Calculated properties

crystal	symmetry	case	theory	result
CdSnSeTe	R-3m, No. 166	lattice fixed to that of PbSnSeTe	PBEsol	near-Fermi-level density of states (DOS, window half-width ≈ 0.2 eV) 0.122 states/eV per atom
calcium gold arsenide (Ca2AuAs)	Fm-3m, No. 225	-	optB88-vdW	ΔHf -1.1 eV atom⁻¹